DFT results

r2SCAN+rVV10 run on tetragonal Sr2Pd4Sn3As in #115, point defect Ni(Pd) (site 3 of 3), 1 of 16 replaced finished: density of electronic states g(E) within roughly 0.4 eV on either side of the Fermi level = 0.461 states/eV per atom
DFT (LDA) run on hexagonal Ni10Sn3 in #176 finished: density of electronic states g(E) within roughly 0.4 eV on either side of the Fermi level = 1.207 states/eV per atom